Calculated properties

Si3GeC6 in Cm, #8 (ε_[100] = -1.2%, uniaxial) was studied in r²SCAN, where its median optical transition energy equals 7.452 eV, its strain energy equals 2.597 meV/atom and its uniaxial stress (tension positive) equals -6.989 GPa.
Ti7InN2 in Fm-3m, #225 was studied in HSE06, where its volume per atom equals 14.3 Å3/atom.
V3Te2Se4 in Cm (+2% uniaxial strain along [010]) was studied in TASK, where its density of electronic states g(E) within roughly 0.2 eV on either side of the Fermi level equals 0.436 states/eV per atom.
TaAg in P4/nmm, #129 was studied in PET-OMat-S (machine-learned potential), where its volume per atom equals 18.0 Å3/atom.